PtPb$_{2}$ (I4/mcm) by DFT (PBEsol) -> mass density 14.54 g cm⁻³, mean NN distance 2.945 Å, lattice parameter a 6.968 Å, c-axis length 5.733 Å, ⟨d$_{NN}$⟩ (Pt site, 10-fold coordination) 2.960 Å
MoCSi (I4mm) by DFT (PBEsol) -> mass density 6.587 g cm⁻³, mean NN distance 2.268 Å, lattice parameter a 2.881 Å, c-axis length 8.265 Å, ⟨d$_{NN}$⟩ (C site, 10-fold coordination) 2.462 Å
Ga$_{5}$AlAs$_{6}$ (P3m1) by DFT (PBE) -> mass density 4.813 g cm⁻³, mean NN distance 2.485 Å, lattice parameter a 4.051 Å, c-axis length 20.03 Å, ⟨d$_{NN}$⟩ (As site, 4-fold coordination) 2.488 Å
HfSi$_{2}$ (Fddd) by DFT (PBE) -> mass density 8.019 g cm⁻³, mean NN distance 2.639 Å, lattice parameter a 5.058 Å, unit-cell parameter b 8.628 Å, c-axis length 8.909 Å, ⟨d$_{NN}$⟩ (Hf site, 14-fold coordination) 2.967 Å [measured: HfSi2 (Cmcm): density = 8.02 g/cm³]
RbOs$_{2}$C$_{6}$ (Fd-3m) by DFT (PBEsol) -> mass density 5.200 g cm⁻³, mean NN distance 2.197 Å, lattice parameter a 11.12 Å, ⟨d$_{NN}$⟩ (C site, 2-fold coordination) 1.979 Å
TiMoSe$_{2}$Te$_{2}$ (P3m1) by rev-vdW-DF2 -> mass density 6.529 g cm⁻³, mean NN distance 2.622 Å, lattice parameter a 3.496 Å, c-axis length 13.38 Å, ⟨d$_{NN}$⟩ (Ti site, 6-fold coordination) 2.663 Å
GaBAsSb (P3m1) by DFT (PBEsol) -> mass density 5.926 g cm⁻³, mean NN distance 2.263 Å, lattice parameter a 3.314 Å, c-axis length 8.169 Å, ⟨d$_{NN}$⟩ (B site, 4-fold coordination) 2.101 Å
ordered ReSe0.5Te1.5 (Imm2) by rev-vdW-DF2 -> mass density 9.585 g cm⁻³, mean NN distance 2.637 Å, lattice parameter a 3.377 Å, unit-cell parameter b 27.17 Å, c-axis length 6.301 Å, ⟨d$_{NN}$⟩ (Re site, 6-fold coordination) 2.675 Å